DFT results

| formula | space group | theory | formation energy from the elements [eV per atom] |
|---|---|---|---|
| Ba1 Co1 Ge2 Ni1 | I-4m2, #119 | DFT (r2SCAN) | -0.42 |